DFT results

Ga2NbZr3C2 (P-3m1), ordered P-3m1 structure with 0% unlike-atom pairs | OFR2 | near-Fermi-level density of states (DOS, window half-width ≈ 0.4 eV) 0.392 states/eV per atom